{"compound": "ordered Hf0.5Zr0.5O2", "space_group": "Pc", "system": "nitrogen-gallium pair (N_O–Ga_Hf), polar orthorhombic phase, Hf and Zr in alternate (001) planes, charge +3, spin 1/2, on the O site with 1 Hf and 2 Zr at a mean 2.11 Å, about C1 symmetry, nucleus: Zr with 7 O at 2.03 to 2.36 Å, 3.31 Å from the atom with the most spin", "method": "DD-PBE0 on HSE06 geometries", "remark": "the isotropic part is numerically unsure by about 3 MHz; the isotropic part lacks core polarization", "a_iso(⁹¹Zr) [MHz]": -12.6}